Relaxed structures from a DFT study of P on Te's site in CdTe (F-43m)

They can include metastable forms and reference structures, such as a clean host or a free molecule. Learned potentials proposed many of the starting structures, and made any amorphous part.

A periodic cell (Cd128PTe127, charge -1), relaxed in HSE06:
256
Lattice="-13.1276 13.1276 13.1276 13.1276 -13.1276 13.1276 13.1276 13.1276 -13.1276" pbc="T T T"
Te 14.767 8.206 -8.208
Te 11.487 11.486 -8.208
Te 8.205 14.769 -8.207
Cd 13.127 6.565 -6.567
Cd 9.846 9.845 -6.567
Cd 6.562 13.131 -6.564
Te 14.768 4.923 -4.923
Te 4.921 8.202 -4.922
Te 11.483 8.201 -4.921
Te 8.204 11.487 -4.923
Cd 13.124 3.281 -3.282
Cd 19.699 3.279 -3.281
Cd 9.836 6.555 -3.284
Cd 16.41 6.564 -3.279
Cd 6.562 9.843 -3.281
Cd 13.126 9.844 -3.28
Cd 3.283 13.13 -3.281
Cd 9.846 13.128 -3.279
Cd 6.561 16.418 -3.281
Cd 3.284 19.732 -3.279
Te 14.77 1.644 -1.638
Te 4.92 4.916 -1.644
Te 11.486 4.923 -1.639
Te 18.053 4.922 -1.641
Te 1.642 8.202 -1.642
Te 8.205 8.205 -1.639
Te 14.769 8.206 -1.638
Te 4.926 11.489 -1.638
Te 11.487 11.488 -1.638
Te 8.203 14.772 -1.641
Te 4.917 18.058 -1.646
Cd 13.124 0.001 -0.001
Cd 19.699 0.001 -0.003
Cd 3.266 3.249 -0.033
Cd 9.838 3.277 -0.005
Cd 16.408 3.291 0.009
Cd 6.559 6.557 -0.005
Cd 13.126 6.566 0.008
Cd 3.282 9.843 -0.001
Cd 9.848 9.845 0.008
Cd -0.001 13.131 -0.001
Cd 6.572 13.126 0.008
Cd 3.282 16.418 -0.002
Te 14.768 -1.641 1.641
Te 4.92 1.638 1.635
Te 11.486 1.644 1.642
Te 18.053 1.641 1.64
Te 1.646 4.911 1.629
Te 8.204 4.923 1.641
Te -1.642 8.202 1.64
Te 4.925 8.205 1.642
Te 11.491 8.21 1.648
Te 1.641 11.487 1.641
Te -1.644 14.769 1.641
Te 4.923 14.771 1.64
Te 1.635 18.063 1.629
Te 14.774 4.935 1.653
Te 8.217 11.492 1.653
Cd 13.127 -3.285 3.283
Cd 3.274 -0.007 3.267
Cd 9.837 -0.001 3.273
Cd 16.41 0.003 3.283
Cd 22.975 0.001 3.274
Cd -0.001 3.28 3.274
Cd 6.559 3.277 3.275
Cd 13.126 3.29 3.284
Cd 19.686 3.289 3.286
Cd 3.28 6.555 3.274
Cd 9.847 6.566 3.283
Cd 16.394 6.597 3.315
Cd -0.003 9.845 3.282
Cd 6.572 9.845 3.284
Cd 13.125 9.843 3.322
Cd 3.284 13.128 3.283
Cd 9.879 13.113 3.315
Cd 0.001 16.418 3.273
Cd 6.571 16.405 3.287
Cd 3.283 19.694 3.274
Cd 0.007 22.981 3.267
Te 14.767 -4.926 4.924
Te 4.921 -1.64 4.92
Te 11.483 -1.639 4.92
Te 18.053 -1.643 4.919
Te 1.642 1.64 4.92
Te 8.205 1.644 4.923
Te 14.769 1.644 4.924
Te -1.642 4.923 4.92
Te 4.925 4.924 4.923
Te 11.491 4.931 4.928
Te 18.047 4.93 4.925
Te 1.642 8.202 4.919
Te 8.212 8.21 4.928
Te -1.645 11.486 4.924
Te 4.926 11.488 4.924
Te 1.639 14.772 4.919
Te 8.211 14.766 4.925
Te -1.644 18.05 4.923
Te 4.923 18.051 4.92
Te -4.924 21.33 4.923
Te 14.793 8.246 4.964
Te 11.528 11.512 4.964
Cd 3.283 -3.283 6.561
Cd 9.846 -3.285 6.563
Cd 16.41 -3.284 6.562
Cd -0.002 0.002 6.561
Cd 6.563 0.001 6.561
Cd 13.126 0.003 6.562
Cd -3.291 3.291 6.565
Cd 3.282 3.282 6.561
Cd 9.848 3.291 6.563
Cd 16.402 3.298 6.571
Cd -0.003 6.565 6.563
Cd 6.572 6.567 6.563
Cd 13.125 6.605 6.561
Cd 3.284 9.845 6.562
Cd 9.887 9.844 6.561
Cd -3.298 9.854 6.571
Cd -0.003 13.129 6.562
Cd 6.579 13.12 6.571
Cd -3.291 16.407 6.563
Cd 3.284 16.409 6.563
Te 4.926 -4.926 8.203
Te 11.488 -4.926 8.204
Te 1.641 -1.641 8.205
Te 8.205 -1.641 8.205
Te 14.768 -1.641 8.205
Te -1.645 1.645 8.203
Te 4.926 1.645 8.206
Te 11.488 1.644 8.206
Te 18.049 1.644 8.203
Te -4.936 4.935 8.199
Te 1.64 4.923 8.205
Te 8.217 4.936 8.21
Te 14.768 4.942 8.205
Te -1.645 8.207 8.203
Te 4.926 8.206 8.206
Te 11.528 8.247 8.23
Te -4.943 11.487 8.205
Te 1.64 11.487 8.205
Te 8.224 11.487 8.205
Te -1.645 14.767 8.206
Te 4.926 14.767 8.204
Te -4.936 18.038 8.21
Cd 13.318 10.037 9.655
Cd 9.848 -6.572 9.846
Cd 16.402 -6.58 9.838
Cd 6.563 -3.283 9.848
Cd 13.126 -3.284 9.847
Cd 3.283 0.002 9.848
Cd 9.846 0.003 9.846
Cd -0.001 3.282 9.848
Cd 6.572 3.291 9.844
Cd 13.135 3.298 9.838
Cd -3.291 6.567 9.846
Cd 3.284 6.565 9.846
Cd 9.879 6.598 9.831
Cd -6.605 9.843 9.849
Cd -0.003 9.845 9.847
Cd 6.579 9.853 9.838
Cd -3.298 13.12 9.838
Cd 3.284 13.129 9.847
Cd 9.887 13.13 9.848
Cd -6.598 16.376 9.83
Te 14.743 8.247 11.445
Te -8.247 11.512 11.445
Te 11.529 11.462 11.445
Te 11.491 -8.213 11.482
Te 8.205 -4.926 11.487
Te 4.921 -1.642 11.489
Te 11.483 -1.643 11.49
Te 1.639 1.64 11.489
Te 8.204 1.642 11.489
Te 14.767 1.644 11.485
Te -1.644 4.924 11.487
Te 4.923 4.923 11.489
Te 11.489 4.929 11.484
Te -4.931 8.21 11.482
Te 1.639 8.202 11.49
Te 8.211 8.208 11.484
Te -1.645 11.488 11.485
Te 4.926 11.486 11.485
Te -4.93 14.766 11.484
Te 8.213 14.763 11.481
Cd 9.847 -9.848 13.126
Cd 6.559 -6.559 13.135
Cd 13.126 -6.572 13.125
Cd 3.274 -3.274 13.143
Cd 9.837 -3.28 13.136
Cd 0.007 -0.007 13.143
Cd 6.561 0.001 13.135
Cd -3.278 3.277 13.135
Cd 3.283 3.28 13.135
Cd 9.85 3.289 13.123
Cd -6.566 6.566 13.126
Cd 0.001 6.556 13.136
Cd 6.571 6.569 13.123
Cd 13.143 6.597 13.095
Cd -9.843 9.843 13.087
Cd -3.29 9.845 13.125
Cd 3.284 9.845 13.127
Cd 9.879 9.861 13.094
Cd -6.598 13.112 13.094
Te 11.491 -11.491 14.761
Te 8.204 -8.205 14.768
Te 4.92 -4.92 14.774
Te 1.641 -1.641 14.787
Te 8.192 -1.647 14.78
Te -1.639 1.638 14.775
Te 4.918 1.636 14.776
Te -4.923 4.923 14.769
Te 1.635 4.911 14.78
Te 8.205 4.923 14.768
Te -8.21 8.21 14.761
Te -1.644 8.205 14.768
Te 4.923 8.202 14.769
Te 11.489 8.208 14.762
Te -11.487 11.487 14.75
Te -4.936 11.493 14.757
Te 8.217 11.481 14.756
Cd 9.838 -6.559 16.414
Cd 6.53 -3.266 16.442
Cd 3.284 0.003 16.449
Cd 9.837 0.001 16.412
Cd 0.015 3.249 16.442
Cd 6.562 3.28 16.411
Cd -3.277 6.557 16.414
Cd 3.283 6.556 16.412
Cd 9.85 6.569 16.402
Cd -6.567 9.845 16.402
Cd 6.572 9.847 16.401
Te -4.924 8.205 18.048
Te 8.198 -4.92 18.053
Te 4.881 -1.666 18.092
Te 1.616 1.599 18.092
Te 8.196 1.636 18.055
Te -1.638 4.916 18.053
Te 4.918 4.915 18.055
Cd 6.53 -6.53 19.707
Cd 6.522 0.003 19.689
Cd -3.249 3.248 19.706
Cd 3.284 3.241 19.688
Cd 0.007 6.548 19.699
Cd -6.555 6.555 19.693
Cd 6.561 6.556 19.69
Cd 3.091 -3.091 19.881
Cd 0.191 -0.191 19.882
Te 4.88 -4.881 21.308
P 1.641 -1.641 21.332
Te -1.599 1.599 21.307
Te -4.911 4.91 21.327
Te 1.641 4.904 21.332
Te 4.88 1.599 21.357
Cd 3.091 -0.191 22.783
Cd -0.002 3.241 22.976
Te 1.666 1.599 24.573
Cd -0.003 0.003 26.215

A periodic cell (Cd128PTe127, charge -1), relaxed in DD-r2SCAN (13.3% exact exchange):
256
Lattice="-13.0835 13.0835 13.0835 13.0835 -13.0835 13.0835 13.0835 13.0835 -13.0835" pbc="T T T"
Te 8.175 8.174 -8.177
Te 14.717 8.179 -8.18
Te 11.449 11.447 -8.18
Te 8.178 14.719 -8.18
Cd 13.082 6.542 -6.544
Cd 9.813 9.812 -6.544
Cd 6.54 13.086 -6.542
Te 14.718 4.906 -4.906
Te 4.904 8.174 -4.905
Te 11.444 8.174 -4.904
Te 8.177 11.448 -4.906
Cd 13.08 3.27 -3.27
Cd 19.633 3.268 -3.27
Cd 9.803 6.533 -3.272
Cd 16.354 6.542 -3.268
Cd 6.54 9.81 -3.27
Cd 13.081 9.811 -3.268
Cd 3.272 13.086 -3.269
Cd 9.813 13.084 -3.268
Cd 6.538 16.363 -3.27
Cd 3.272 19.667 -3.269
Te 14.72 1.639 -1.632
Te 4.904 4.901 -1.637
Te 11.448 4.907 -1.632
Te 17.992 4.905 -1.636
Te 1.636 8.174 -1.637
Te 8.178 8.177 -1.632
Te 14.72 8.178 -1.632
Te 11.449 11.449 -1.632
Te 4.909 11.45 -1.632
Te 8.175 14.722 -1.635
Te 4.9 17.998 -1.641
Cd 13.08 0.001 -0.001
Cd 19.633 0.001 -0.003
Cd 3.256 3.237 -0.033
Cd 9.805 3.267 -0.004
Cd 16.353 3.28 0.009
Cd 6.537 6.535 -0.004
Cd 13.082 6.544 0.009
Cd 3.271 9.81 0
Cd 9.815 9.812 0.009
Cd -0.001 13.086 0
Cd 6.55 13.082 0.009
Cd 3.271 16.363 -0.003
Te 14.718 -1.635 1.636
Te 4.904 1.633 1.63
Te 11.448 1.639 1.637
Te 17.992 1.635 1.635
Te 1.641 4.894 1.623
Te 8.177 4.907 1.636
Te 14.725 4.919 1.648
Te -1.636 8.174 1.635
Te 4.909 8.177 1.637
Te 11.453 8.183 1.644
Te 1.635 11.448 1.636
Te 8.189 11.454 1.648
Te -1.639 14.719 1.637
Te 4.905 14.722 1.635
Te 1.628 18.002 1.623
Cd 13.082 -3.274 3.272
Cd 3.263 -0.007 3.255
Cd 9.803 -0.001 3.262
Cd 16.354 0.003 3.272
Cd 22.898 0.001 3.263
Cd -0.001 3.268 3.263
Cd 6.537 3.267 3.264
Cd 13.082 3.279 3.274
Cd 19.621 3.278 3.275
Cd 3.269 6.533 3.262
Cd 9.815 6.544 3.274
Cd 16.339 6.575 3.304
Cd -0.003 9.812 3.272
Cd 6.55 9.812 3.274
Cd 13.081 9.81 3.313
Cd 3.273 13.084 3.272
Cd 9.846 13.069 3.305
Cd 0 16.363 3.262
Cd 6.548 16.35 3.275
Cd 3.271 19.628 3.263
Cd 0.007 22.904 3.255
Te 8.175 -4.906 4.904
Te 14.717 -4.909 4.908
Te 4.904 -1.634 4.904
Te 11.444 -1.633 4.903
Te 17.993 -1.637 4.903
Te 1.636 1.634 4.904
Te 8.178 1.639 4.907
Te 14.72 1.639 4.908
Te -1.636 4.905 4.903
Te 4.909 4.907 4.907
Te 11.453 4.915 4.912
Te 17.987 4.912 4.909
Te 1.637 8.174 4.903
Te 8.185 8.183 4.912
Te 14.745 8.219 4.949
Te -1.639 11.447 4.908
Te 4.909 11.449 4.908
Te 11.49 11.474 4.949
Te 1.633 14.722 4.903
Te 8.182 14.717 4.909
Te -1.639 17.989 4.907
Te 4.905 17.991 4.904
Cd 3.272 -3.272 6.54
Cd 9.813 -3.274 6.541
Cd 16.355 -3.273 6.541
Cd -0.002 0.002 6.54
Cd 6.54 0.001 6.539
Cd 13.081 0.003 6.541
Cd -3.28 3.28 6.543
Cd 3.271 3.27 6.539
Cd 9.815 3.279 6.541
Cd 16.346 3.287 6.549
Cd -0.004 6.543 6.541
Cd 6.55 6.545 6.541
Cd 13.081 6.584 6.54
Cd -3.288 9.82 6.549
Cd 3.273 9.811 6.541
Cd 9.854 9.81 6.54
Cd -0.003 13.085 6.541
Cd 6.557 13.076 6.55
Cd -3.28 16.351 6.541
Cd 3.273 16.354 6.541
Te 4.909 -4.91 8.175
Te 11.449 -4.909 8.176
Te 1.635 -1.635 8.178
Te 8.177 -1.635 8.178
Te 14.718 -1.635 8.177
Te -1.64 1.639 8.176
Te 4.909 1.639 8.179
Te 11.449 1.639 8.179
Te 17.988 1.639 8.176
Te -4.919 4.919 8.171
Te 1.635 4.906 8.178
Te 8.189 4.919 8.184
Te 14.718 4.925 8.177
Te -1.639 8.179 8.176
Te 4.909 8.179 8.179
Te 11.49 8.22 8.204
Te -4.926 11.448 8.177
Te 1.635 11.448 8.177
Te 8.196 11.448 8.177
Te -1.639 14.717 8.179
Te 4.909 14.718 8.176
Te -4.92 17.977 8.184
Cd 13.275 10.004 9.622
Cd 9.815 -6.55 9.813
Cd 16.346 -6.558 9.805
Cd 6.54 -3.272 9.816
Cd 13.081 -3.273 9.814
Cd 3.272 0.002 9.815
Cd 9.813 0.003 9.814
Cd -0.001 3.27 9.816
Cd 6.55 3.28 9.812
Cd 13.09 3.287 9.805
Cd -3.28 6.545 9.813
Cd 3.273 6.543 9.814
Cd 9.846 6.575 9.798
Cd -6.584 9.81 9.815
Cd -0.003 9.811 9.814
Cd 6.557 9.82 9.805
Cd -3.288 13.076 9.805
Cd 3.273 13.085 9.814
Cd 9.854 13.085 9.815
Cd -6.576 16.321 9.798
Te 11.453 -8.186 11.442
Te 8.178 -4.909 11.448
Te 14.717 1.639 11.447
Te -1.639 4.907 11.448
Te 11.45 4.912 11.446
Te -4.915 8.183 11.443
Te 8.182 8.179 11.446
Te 14.692 8.219 11.406
Te -1.639 11.449 11.447
Te 4.909 11.447 11.447
Te 11.49 11.421 11.406
Te -8.22 11.474 11.406
Te -4.913 14.717 11.446
Te 8.185 14.713 11.442
Te 4.904 -1.637 11.451
Te 11.444 -1.637 11.452
Te 1.633 1.634 11.451
Te 8.175 1.635 11.451
Te 4.905 4.905 11.451
Te 1.633 8.174 11.452
Cd -9.811 9.81 13.042
Cd 9.815 -9.815 13.081
Cd 13.082 -6.55 13.081
Cd 6.537 -6.538 13.09
Cd 3.263 -3.264 13.1
Cd 9.803 -3.27 13.092
Cd 0.007 -0.007 13.1
Cd 6.538 0.001 13.092
Cd -3.267 3.267 13.091
Cd 3.271 3.268 13.092
Cd 9.816 3.278 13.08
Cd -6.545 6.544 13.081
Cd 0 6.533 13.093
Cd 6.548 6.546 13.08
Cd 13.098 6.575 13.05
Cd -3.28 9.812 13.081
Cd 3.273 9.812 13.083
Cd 9.846 9.827 13.05
Cd -6.576 13.069 13.05
Te 11.453 -11.454 14.711
Te 8.177 -8.178 14.718
Te 4.904 -4.904 14.725
Te 1.635 -1.636 14.738
Te 8.164 -1.642 14.732
Te -1.634 1.633 14.725
Te 4.9 1.63 14.727
Te -4.908 4.907 14.719
Te 1.628 4.894 14.732
Te 8.176 4.906 14.72
Te -8.184 8.183 14.711
Te -1.639 8.178 14.718
Te 4.905 8.174 14.72
Te 11.45 8.179 14.714
Te -11.449 11.448 14.7
Te 8.189 11.442 14.707
Te -4.92 11.454 14.707
Cd 9.816 6.546 16.348
Cd -6.545 9.812 16.346
Cd 6.55 9.814 16.346
Cd 9.805 -6.538 16.359
Cd 6.508 -3.256 16.388
Cd 3.272 0.002 16.396
Cd 9.803 0.001 16.357
Cd 0.014 3.237 16.388
Cd 6.539 3.268 16.357
Cd -3.267 6.535 16.359
Cd 3.271 6.533 16.358
Te 8.171 -4.904 17.992
Te 4.863 -1.662 18.032
Te 1.608 1.593 18.032
Te 8.168 1.63 17.996
Te -1.634 4.901 17.992
Te 4.9 4.898 17.996
Cd 6.508 -6.508 19.64
Cd 6.499 0.002 19.623
Cd -3.238 3.237 19.64
Cd 3.272 3.229 19.623
Cd -6.534 6.533 19.627
Cd 0.007 6.526 19.633
Cd 6.538 6.533 19.625
Cd 3.079 -3.08 19.816
Cd 0.191 -0.192 19.817
Te 4.863 -4.864 21.234
Te -1.593 1.593 21.234
P 1.635 -1.636 21.261
Te 4.863 1.593 21.287
Te -4.894 4.894 21.255
Te 1.635 4.887 21.261
Cd 3.079 -0.191 22.705
Cd -0.003 3.229 22.898
Te 1.662 1.593 24.489
Cd -0.003 0.002 26.125

A periodic cell (Cd128PTe127, charge -1), relaxed in r2SCAN:
256
Lattice="-13.1149 13.1149 13.1149 13.1149 -13.1149 13.1149 13.1149 13.1149 -13.1149" pbc="T T T"
Te 8.195 8.194 -8.196
Te 14.752 8.198 -8.2
Te 11.476 11.474 -8.2
Te 8.197 14.754 -8.2
Cd 13.114 6.558 -6.56
Cd 9.836 9.835 -6.56
Cd 6.556 13.118 -6.558
Te 14.754 4.918 -4.918
Te 4.916 8.194 -4.916
Te 11.471 8.193 -4.916
Te 8.196 11.475 -4.918
Cd 13.111 3.278 -3.278
Cd 19.68 3.275 -3.278
Cd 9.826 6.548 -3.28
Cd 16.394 6.558 -3.276
Cd 6.556 9.833 -3.278
Cd 13.113 9.835 -3.276
Cd 3.28 13.117 -3.277
Cd 9.836 13.115 -3.276
Cd 6.554 16.402 -3.278
Cd 3.28 19.715 -3.276
Te 14.755 1.643 -1.636
Te 4.915 4.912 -1.641
Te 11.475 4.919 -1.636
Te 18.035 4.917 -1.64
Te 1.64 8.194 -1.641
Te 8.197 8.197 -1.636
Te 14.755 8.198 -1.636
Te 4.921 11.477 -1.635
Te 11.476 11.477 -1.636
Te 8.195 14.757 -1.639
Te 4.911 18.042 -1.645
Cd 13.111 0.001 -0.001
Cd 19.68 0.001 -0.003
Cd 3.263 3.245 -0.033
Cd 9.829 3.275 -0.004
Cd 16.392 3.287 0.009
Cd 6.552 6.551 -0.004
Cd 13.114 6.56 0.008
Cd 3.279 9.833 0
Cd 9.838 9.835 0.009
Cd -0.001 13.118 -0.001
Cd 6.566 13.114 0.009
Cd 3.279 16.402 -0.003
Te 14.754 -1.639 1.64
Te 4.915 1.637 1.634
Te 11.475 1.643 1.641
Te 18.035 1.639 1.638
Te 1.645 4.905 1.627
Te 8.197 4.919 1.64
Te -1.64 8.194 1.638
Te 4.921 8.197 1.641
Te 11.481 8.203 1.648
Te 1.639 11.476 1.64
Te -1.643 14.754 1.641
Te 4.917 14.757 1.639
Te 1.632 18.046 1.627
Te 14.76 4.931 1.652
Te 8.209 11.482 1.652
Cd 13.114 -3.282 3.28
Cd 3.27 -0.008 3.263
Cd 9.827 -0.001 3.27
Cd 16.394 0.003 3.28
Cd 22.953 0.001 3.271
Cd -0.001 3.276 3.271
Cd 6.553 3.275 3.272
Cd 13.114 3.287 3.282
Cd 19.667 3.285 3.283
Cd 3.277 6.549 3.27
Cd 9.838 6.56 3.281
Cd 16.378 6.591 3.312
Cd -0.004 9.836 3.28
Cd 6.565 9.835 3.282
Cd 13.112 9.834 3.321
Cd 3.281 13.115 3.28
Cd 9.869 13.1 3.312
Cd 0.001 16.402 3.27
Cd 6.564 16.389 3.283
Cd 3.279 19.675 3.271
Cd 0.007 22.959 3.263
Te 8.195 -4.918 4.915
Te 14.752 -4.921 4.92
Te 4.916 -1.638 4.915
Te 11.471 -1.637 4.915
Te 18.036 -1.641 4.915
Te 1.64 1.638 4.915
Te 8.197 1.643 4.919
Te 14.755 1.643 4.92
Te -1.64 4.917 4.915
Te 4.921 4.919 4.919
Te 11.481 4.927 4.924
Te 18.03 4.924 4.92
Te 1.641 8.193 4.915
Te 8.205 8.203 4.924
Te -1.643 11.474 4.92
Te 4.921 11.477 4.92
Te 1.637 14.758 4.915
Te 8.202 14.752 4.92
Te -1.643 18.032 4.919
Te 4.917 18.034 4.915
Te 14.781 8.24 4.961
Te 11.519 11.503 4.962
Cd 3.28 -3.28 6.555
Cd 9.836 -3.282 6.557
Cd 16.394 -3.281 6.556
Cd -0.002 0.002 6.555
Cd 6.556 0.001 6.555
Cd 13.113 0.002 6.556
Cd -3.288 3.288 6.559
Cd 3.279 3.278 6.555
Cd 9.839 3.287 6.557
Cd 16.385 3.295 6.565
Cd -0.004 6.558 6.557
Cd 6.565 6.561 6.557
Cd 13.112 6.6 6.555
Cd -3.296 9.844 6.565
Cd 3.28 9.835 6.556
Cd 9.878 9.834 6.555
Cd -0.003 13.116 6.556
Cd 6.573 13.107 6.565
Cd -3.288 16.39 6.557
Cd 3.281 16.393 6.557
Te 4.921 -4.922 8.195
Te 11.476 -4.921 8.196
Te 1.639 -1.639 8.197
Te 8.196 -1.639 8.197
Te 14.754 -1.639 8.197
Te -1.644 1.643 8.195
Te 4.921 1.643 8.199
Te 11.476 1.643 8.198
Te 18.031 1.643 8.196
Te -4.932 4.931 8.191
Te 1.639 4.918 8.197
Te 8.209 4.931 8.203
Te 14.754 4.938 8.197
Te -1.643 8.198 8.196
Te 4.921 8.198 8.199
Te 11.519 8.241 8.225
Te -4.939 11.475 8.197
Te 1.639 11.475 8.197
Te 8.216 11.475 8.197
Te -1.643 14.753 8.198
Te 4.921 14.753 8.196
Te -4.932 18.02 8.203
Cd 13.307 10.029 9.644
Cd 9.839 -6.566 9.837
Cd 16.385 -6.574 9.829
Cd 6.556 -3.279 9.839
Cd 13.113 -3.281 9.838
Cd 3.28 0.002 9.839
Cd 9.836 0.003 9.837
Cd -0.001 3.278 9.839
Cd 6.566 3.288 9.835
Cd 13.122 3.295 9.829
Cd -3.288 6.56 9.837
Cd 3.281 6.558 9.837
Cd 9.869 6.591 9.821
Cd -6.601 9.834 9.839
Cd -0.003 9.835 9.838
Cd 6.573 9.844 9.829
Cd -3.296 13.107 9.829
Cd 3.28 13.116 9.838
Cd 9.878 13.117 9.839
Cd -6.592 16.36 9.821
Te 14.726 8.24 11.433
Te 11.519 11.448 11.432
Te -8.241 11.503 11.433
Te 11.481 -8.206 11.47
Te 8.197 -4.921 11.475
Te 4.916 -1.641 11.479
Te 11.471 -1.641 11.479
Te 1.637 1.638 11.479
Te 8.195 1.639 11.479
Te 14.752 1.643 11.474
Te -1.643 4.919 11.475
Te 4.917 4.917 11.479
Te 11.477 4.924 11.474
Te -4.928 8.203 11.47
Te 1.637 8.193 11.479
Te 8.202 8.199 11.474
Te -1.643 11.477 11.474
Te 4.921 11.474 11.474
Te 8.205 14.748 11.47
Te -4.925 14.752 11.474
Cd 9.838 -9.839 13.113
Cd 6.553 -6.553 13.122
Cd 13.114 -6.566 13.112
Cd 3.27 -3.271 13.131
Cd 9.827 -3.278 13.124
Cd 0.007 -0.008 13.131
Cd 6.554 0.001 13.123
Cd -3.275 3.275 13.122
Cd 3.279 3.276 13.123
Cd 9.84 3.285 13.111
Cd 0.001 6.549 13.124
Cd -6.561 6.56 13.113
Cd 6.564 6.562 13.111
Cd 13.129 6.591 13.082
Cd -9.834 9.834 13.073
Cd -3.288 9.835 13.112
Cd 3.281 9.836 13.114
Cd 9.869 9.851 13.082
Cd -6.592 13.1 13.082
Te 11.481 -11.481 14.746
Te -8.203 8.203 14.746
Te 11.477 8.199 14.749
Te -11.476 11.475 14.735
Te -4.931 11.482 14.742
Te 8.209 11.469 14.742
Te 8.197 -8.198 14.754
Te 4.915 -4.916 14.76
Te 1.639 -1.639 14.774
Te 8.183 -1.646 14.767
Te -1.638 1.637 14.76
Te 4.912 1.633 14.763
Te -4.919 4.919 14.754
Te 1.632 4.905 14.767
Te 8.195 4.917 14.755
Te -1.643 8.197 14.753
Te 4.917 8.194 14.756
Cd 9.829 -6.553 16.398
Cd 6.523 -3.264 16.427
Cd 3.28 0.002 16.436
Cd 9.827 0.001 16.397
Cd 0.014 3.245 16.427
Cd 6.554 3.276 16.396
Cd 3.279 6.549 16.397
Cd -3.275 6.551 16.398
Cd 9.84 6.562 16.387
Cd -6.561 9.835 16.386
Cd 6.566 9.837 16.385
Te 8.19 -4.916 18.035
Te 8.187 1.633 18.039
Te -1.638 4.912 18.035
Te 4.911 4.909 18.039
Te 4.874 -1.667 18.076
Te 1.611 1.596 18.076
Cd 6.523 -6.524 19.687
Cd 6.514 0.002 19.67
Cd -3.246 3.245 19.687
Cd 3.28 3.236 19.67
Cd -6.549 6.548 19.674
Cd 0.007 6.541 19.68
Cd 6.554 6.549 19.672
Cd 3.086 -3.086 19.864
Cd 0.192 -0.193 19.865
Te 4.874 -4.875 21.284
P 1.639 -1.64 21.312
Te -1.596 1.596 21.284
Te 4.874 1.596 21.339
Te -4.906 4.905 21.306
Te 1.639 4.898 21.312
Cd 3.086 -0.193 22.759
Cd -0.003 3.236 22.954
Te 1.666 1.596 24.547
Cd -0.003 0.002 26.188
